DFT results

r²SCAN ΔSCF on r²SCAN+rVV10 geometries gives a surface Mo atom (bonded to 2 O and 10 Mo, and to O of the adsorbate; 1.1 Å below the adsorbate-free surface's top heavy atom) beside the adsorbed product of the step MoO2Cl2 → MoO2Cl* + Cl* on Mo(110)-(2×1) with 0.5 ML of O in threefold hollow sites (0.89 nm⁻² coverage) (remark: its lab check passed, but had no case like this; the product may have lower forms) a core-level Mo 3d5/2 binding energy (from the Fermi level, calibrated to one measured line) of 228.42 eV, a core-level Mo 3d5/2 binding-energy shift (relative to the substrate's own line) of 0.53 eV, an initial-state part of the Mo 3d5/2 shift (relative to the substrate's own line) of 0.60 eV and a final-state (screening) part of the Mo 3d5/2 shift (relative to the substrate's own line) of -0.07 eV.
r²SCAN ΔSCF on r²SCAN+rVV10 geometries predicts that a Mo atom (bonded to 2 O and 2 Cl, and to Ge of the surface) of intact adsorbed MoO2Cl2 on adsorbate-free (100) surface of Si0.5Ge0.5 with p(2×2)-ordered tilted dimers (0.82 nm⁻² coverage) (remark: its lab check passed, but had no case like this; one random arrangement of the alloy; its calibration, in a metal, may not carry over; at best metastable, as a reacted form is lower; less sure, as electrons probably drifted into a level that the hole pulls down; less sure for a transition metal in a compound) has a core-level Mo 3d5/2 binding energy (from the vacuum level of the adsorbate-free surface, calibrated to one measured line) of 235.45 eV.
r²SCAN ΔSCF on r²SCAN+rVV10 geometries predicts that a Mo atom (bonded to 6 C) of intact adsorbed Mo(CO)6 on clean monoclinic HfO2(001) surface (0.95 nm⁻² coverage) (remark: its lab check passed, but had no case like this; the surface is metastable, as it has a lower form; its calibration, in a metal, may not carry over; a bond of the surface opens; less sure for a transition metal in a compound) has a core-level Mo 3d5/2 binding energy (from the vacuum level of the adsorbate-free surface, calibrated to one measured line) of 233.37 eV.